DFT results

Si7C (No. 215), ε = +3% along [001], all other strain components zero | Tersoff (force field) | elastic strain energy 8.248 meV atom⁻¹ | uniaxial stress (tension positive) 5.141 GPa
HfTi3O8 (No. 21), uniaxially strained by +0.75% along [100] | DFT (LDA) | elastic strain energy 0.323 meV atom⁻¹ | uniaxial stress (tension positive) 1.193 GPa
Sn4Ge3C (No. 215), uniaxially strained by +2.4% along [111] | DFT (PBE) | elastic strain energy 4.143 meV atom⁻¹ | uniaxial stress (tension positive) 2.111 GPa
zinc-blende GaBi (F-43m), +0.8% uniaxial strain along [001] | PET-OMat-S (machine-learned potential) | elastic strain energy 0.315 meV atom⁻¹ | uniaxial stress (tension positive) 0.320 GPa
LiGaCl4 (No. 12), ε = +3% along [010], all other strain components zero | PET-OMat-S+D3(BJ) (machine-learned potential) | elastic strain energy 3.761 meV atom⁻¹ | uniaxial stress (tension positive) 1.825 GPa
Ba2HfZrO6 (No. 123), uniaxially strained by -1.5% along [110] | DFT (PBEsol) | elastic strain energy 2.648 meV atom⁻¹ | uniaxial stress (tension positive) -3.734 GPa
Cd5S3Se2 (No. 160), (0001) plane strained biaxially by +2%, remaining dimensions unchanged | DFT (r2SCAN) | elastic strain energy 8.302 meV atom⁻¹ | ⟨σ∥⟩ (tension positive) 2.380 GPa
MgSnO2 (No. 74), ε = -3.6% along [010], all other strain components zero | r²SCAN+D3(BJ) | elastic strain energy 16.75 meV atom⁻¹ | uniaxial stress (tension positive) -9.372 GPa
2H-WSe2 (No. 194), -3.6% isotropic strain within the (0001) plane | r²SCAN+D3(BJ)-ATM | elastic strain energy 43.24 meV atom⁻¹ | ⟨σ∥⟩ (tension positive) -9.813 GPa
InGa3Al2P6 (No. 115), -3% isotropic strain within the (110) plane | PET-OMat-S (machine-learned potential) | elastic strain energy 15.39 meV atom⁻¹ | ⟨σ∥⟩ (tension positive) -3.934 GPa
SnSb (No. 53), -1% isotropic strain within the (001) plane | SevenNet-l3i5 (machine-learned potential) | elastic strain energy 1.392 meV atom⁻¹ | ⟨σ∥⟩ (tension positive) -0.774 GPa
TiSnSSe3, two-dimensional structure, uniaxial ε = +1% along the shortest lattice translation | PET-MAD-S 1.6 (machine-learned potential) | elastic strain energy 0.621 meV atom⁻¹ | uniaxial stress as force per unit width (positive for tension) 0.504 N/m
PtAu (No. 166), -1.6% isotropic strain within the (0001) plane | PET-OMAD-S (machine-learned potential) | elastic strain energy 8.189 meV atom⁻¹ | ⟨σ∥⟩ (tension positive) -5.494 GPa
berndtite (SnS2) (No. 164), -1.6% isotropic strain within the (0001) plane | PET-OMAD-S+D3(BJ) (machine-learned potential) | elastic strain energy 4.844 meV atom⁻¹ | ⟨σ∥⟩ (tension positive) -2.412 GPa
W3Ge2Si4 (No. 42), +0.8% isotropic strain within the (010) plane | PET-MAD-S 1.6 (machine-learned potential) | elastic strain energy 2.572 meV atom⁻¹ | ⟨σ∥⟩ (tension positive) 3.745 GPa
Ti4Ni4GeSi3 (Pm), +2.25% shear strain between [010] and [001] | MACE-MPA-0 (machine-learned potential) | elastic strain energy 2.154 meV atom⁻¹ | shearing stress (τ) 2.274 GPa